Computed values

According to rev-vdW-DF2//r²SCAN+rVV10, the etch step (*O)2SiF(OH) + HF(g) + NH3(g) → (*O)2SiF2 + H2O(g) + NH3(g) (HF replacing OH, with NH3 as the proton's relay) on (0001)-oriented α-quartz (SiO2) with 9.7 × 10¹⁴ geminal surface hydroxyls per cm² (1.44 nm² cell) (remark: not checked against measurements; a lower adsorbed state, with the proton already passed, may exist; a proton is already shared or passed in the adsorbed state) has a total binding energy of the two coadsorbed reactants relative to the free molecules and surface (negative if bound) of -1.28 eV.